Computed values

## ordered Hf0.5Ti0.5Ag5 (space group I4/mmm, tetragonal), -0.5% uniaxial strain along [001]
r2SCAN meta-GGA results
average transverse strain: 0.222 %